| compound | space group | theory | remark | highest-frequency Γ mode without LO–TO splitting [cm^-1] |
|---|---|---|---|---|
| trigonal Ga5InAs6 | P3m1 | PET-OMat-S (machine-learned potential) | without LO-TO splitting | 258 |